First-principles data

formula	space group	system	theory	remark	A_iso(⁶⁹Ga) [MHz]	anisotropic part (A∥ − a_iso)/2 of the ⁶⁹Ga hyperfine interaction [MHz]
wurtzite GaN	P63mc	Fe_i, charge +1, spin 3/2, about C3v symmetry, nucleus: Ga with 4 N at 1.92 to 2.01 Å and 1 Fe at 2.53 Å, 2.53 Å from the atom with the most spin, mean of 3 alike	DD-PBE0 on HSE06 geometries	the isotropic part lacks core polarization	-3.11	-0.64
monoclinic InGaZnO4	P2/m	Ga_Zn–O_i complex, Ga and Zn ordered in rows, charge 0, spin 1/2, about C1 symmetry, nucleus: Ga with 5 O at 1.82 to 2.25 Å, 4.21 Å from the atom with the most spin	PBEsol on HSE06 geometries	this charge is never the stable one; the isotropic part lacks core polarization	31.2	2.99
beta-Ga2O3	C2/m	N_i, charge 0, spin 1/2, about C1 symmetry, nucleus: Ga with 6 O at 1.90 to 2.07 Å, 2.72 Å from the atom with the most spin	DD-PBE0 on HSE06 geometries	the isotropic part lacks core polarization	123	7.25
cubic GaAs	-	N_i, charge 0, spin 1/2, about C2v symmetry, nucleus: Ga with 4 As at 2.41 to 2.44 Å, 2.41 Å from the atom with the most spin, mean of 2 alike	DD-PBE0 on HSE06 geometries	the isotropic part lacks core polarization	-39.1	-2.00